crystal & symmetry & functional & result \\
\hline
SnPtHo & No. 189 & PBE & formation energy -1.08 eV per atom \\
CsCdAlTe3 & P2221 & r2SCAN & net magnetic moment 0.00 μB per atom \\
thallium(I) nitrate & No. 62 & HSE06 & computed band gap 4.14 eV \\
CoNi6O7 & No. 160 & r2SCAN+U & net magnetic moment 0.00 μB per atom \\
Fe3Mg2KS7 & No. 160 & r2SCAN & volume 22.6 Å³ per atom \\
Hf5Si3N & No. 193 & r2SCAN & net magnetic moment 0.00 μB per atom \\
SnCrKO4 & No. 6 & r2SCAN & formation energy -2.06 eV per atom \\
MgCdFe2S5 & P3m1 & r2SCAN & density 3.65 g/cm³; energy above competing phases 80 meV/atom; cohesive energy 3.76 eV/atom \\
KScC2O6 & No. 148 & r2SCAN+rVV10 & formation energy -2.31 eV per atom \\
Co2NaO4 & No. 11 & PBEsol & volume 10.7 Å³ per atom \\
strontium bromapatite (Sr5P3O12Br) & - & GW (G0W0 from r2SCAN) & computed band gap 8.08 eV \\
Rh4Fe3Sb5 & No. 215 & r2SCAN & computed band gap 0.00 eV \\